DFT results

The (001) facet of cubic tin dioxide (#205) (7.8 Å thin film) was studied in DFT (PBE), where its electron affinity equals 6.6 eV. Experimentally, SnO2 (P42/mnm) has an electron affinity of 4.5 eV.
The (11-20) surface of AuAg3 (R-3m) (4.3 Å film) was studied in DFT-LDA (remark: doubtful: it includes the strain energy of another functional's geometry), where its surface energy equals 1.7 J/m2.
A sheet of SnSO4 (Pnma) (1 layer) was studied in r2SCAN+rVV10, where its ionization energy equals 8.5 eV.
The (0001) facet of hcp cesium (13.2 Å thin film) was studied in DFT (PBE), where its density of states within about 0.2 eV of the Fermi level equals 1.241 states/eV per atom.
Within BLYP, LaMnSi2 (Cmcm) is found to have a density of states within about 0.2 eV of the Fermi level of 0.460 states/eV per atom, a spin polarisation near the Fermi level of -18.40 % and a largest spin moment on one atom of 1.805 μB. Experimentally, LaMnSi2 (Cmcm) has an ordered moment of 2.07 μB (TbFeSi2 type, for Mn, neutron diffraction).
The Sr_Cs defect in CsO6Os2 (#141) (1 out of 4) was studied in DFT (PBE), where its substitution energy equals -1.6 eV.
N substituting for O (site 3 of 3) in Mg4ZnO5 (R-3m) (1 in 20) was studied in r2SCAN meta-GGA (remark: doubtful: it includes the strain energy of another functional's geometry), where its substitution energy equals 5.4 eV.
Within DFT (PBEsol), the (010) facet of BCoNi (#46) (9.8 Å thin film) (remark: doubtful) is found to have a spin polarisation near the Fermi level of -17.18 %.
Within DFT-LDA, PtPdSi2 (Pmc21) is found to have a density of states within about 0.2 eV of the Fermi level of 0.248 states/eV per atom, a shear modulus (Hill average) of 78.01 GPa and a Young's modulus (Hill average) of 206.1 GPa.
Within DFT (PBEsol), CNTi4 (#119) is found to have a volume of 13 Å³/atom.
The (001) facet of MoSi2-type AlAu2 (17.5 Å thin film) was studied in DFT (PBEsol), where its mean distance to the nearest neighbour equals 2.716 Å, its distance between the film's outermost nuclei equals 15.88 Å and its shortest distance between two atoms equals 2.675 Å.
Al3Ga2InP2Sb4 (#5) was studied in DFT (PBEsol) (remark: doubtful: the gap is so narrow that the bands may be inverted), where its hole mass (harmonic mean over directions) equals 0.108 m_e.
A (100) thin film of GaMnNi2 (t_film ≈ 8 Å, surface ∥ parent {110}_tet, Sc replacing the outermost Mn) was studied in r2SCAN meta-GGA, where its density of states within about 0.2 eV of the Fermi level equals 0.550 states/eV per atom, its spin polarisation near the Fermi level equals -13.46 % and its largest spin moment on one atom equals 3.506 μB.
The V_As^{0} defect (next to 3 Al and 1 In) in AlAsInP (#156) (periodic cell with 36 atoms) was studied in DFT-LDA (remark: doubtful), where its net spin moment of the cell equals 0.333 μB and its largest spin moment on one atom equals 0.084 μB.
Within r2SCAN meta-GGA, the Ge_Ga defect in GaIn2SeTe2 (#156) (1 out of 4) is found to have a substitution energy of 0.5 eV.
Within DFT (PBEsol), the Pb_Sc defect in AuO2Sc (#166) (1 out of 7) is found to have a largest spin moment on one atom of 0.094 μB.